Compound & Space group & Method & Minimum optical phonon frequency ω_min at the Γ point (imaginary modes negative) [1/cm] \\
\hline
Nb5Mn & P4/mmm & PET-OMat-S (machine-learned potential) & 54.61 \\
Mg7Tl & #187 & MACE-MPA-0 (machine-learned potential) & 68.19 \\
CoNiRhSe4 & #8 & PET-OMat-S (machine-learned potential) & 51.51 \\
Ti6Al2O & #164 & vdW-DF-cx & 86.04 \\